Computed values

formula & case & method & remark & isotropic hyperfine constant a(²⁹Si) [MHz] & A$_{dip}$(²⁹Si) (A∥ = A$_{iso}$ + 2A_dip) [MHz] \\
\hline
silicon (Si) & In-vacancy complex, charge 0, spin 1/2, about C2h symmetry, nucleus: Si with 3 Si at 2.34 to 2.39 Å and 1 In at 2.86 Å, 3.81 Å from the atom with the most spin, mean of 4 alike & PBEsol on HSE06 geometries & sensitive to the k-mesh; rough, as it's sensitive to the k-mesh; the isotropic part lacks core polarization & -39.4 & -5.03 \\